| Compound | Case | Functional | Remark | Result |
|---|---|---|---|---|
| bare Mo(110) | reaction Mo(cht)(CO)3 → Mo(cht)(CO)2* + CO* (Mo(cht)(CO)3 = tricarbonyl(cycloheptatriene)molybdenum) at a full inhibitor layer of pyridine (bound by pyridine → C5H4N* + ½ H2; 4.6 per nm²), less one molecule per cell,, 1.54 nm² cell | optB88-vdW//r2SCAN+rVV10 | not checked against measurements; a spectator ligand has slipped on or left its metal; the inhibitors move aside, over an unknown barrier | E(adsorbed products) − E(separated reactants) -1.48 eV |
| *CHNH2 → *CNH2 + *H over Ru(10-15) | - | optB88-vdW//rev-vdW-DF2 | not checked against measurements | ΔE_r (each adsorbed species calculated separately) -0.51 eV |
| conversion of an adsorbed C6 ring into an adsorbed C6 chain on Rh(111) | chain-C6: a chain of bare carbon atoms, ring-C6: a ring of bare carbon atoms | r2SCAN+rVV10//rev-vdW-DF2 | not checked against measurements; the slab's lower magnetic state isn't used | ΔE_r (each adsorbed species calculated separately) -0.38 eV |
| amorphous SiO2 with 4.1 OH per nm² | reaction O-H* + Ru(dmpd)2 → O-Ru(dmpd)* + Hdmpd (Ru(dmpd)2 = bis(2,4-dimethylpentadienyl)ruthenium) at a full inhibitor layer of acetic acid (bound by AcOH + OH* → C2H3O2* + H2O; 3.4 per nm²), less one molecule per cell,, 1.45 nm² cell | rev-vdW-DF2//r2SCAN+rVV10 | not checked against measurements; a spectator ligand has slipped on or left its metal; one patch of a glass that a learned potential made; the slab has a lower form | E(adsorbed products) − E(separated reactants) 0.47 eV |